## methylated a-SiO2 (SiOCH model) with 2.8 Si-CH3 and 1.4 OH per nm², reaction O-H* + MoO2Br2 → O-MoO2Br* + HBr, A = 1.45 nm² per cell
rev-vdW-DF2//r²SCAN+rVV10 results
remark: r2SCAN+rVV10 missed its lab check on barriers; one patch of a glass that a learned potential made; the slab may have a lower form
activation barrier (from the adsorbed state): 0.89 eV
transition-state energy (relative to the separated reactants): 0.27 eV

## bare Si(001)-2×1 in a supercell containing four dimers, reaction SiH2Cl2(g) → SiHCl2* + H* (dissociative adsorption) at the two atoms of one dimer (bare Si and bare Si), A = 1.18 nm² per surface cell
rev-vdW-DF2//r²SCAN+rVV10 results
remark: r2SCAN+rVV10 missed its lab check on barriers; a barrierless path may exist
activation barrier (from the adsorbed state): 0.37 eV
transition-state energy (relative to the separated reactants): -0.07 eV
reverse barrier: 2.21 eV
overall barrier (largest rise from any state to a later one): 0.37 eV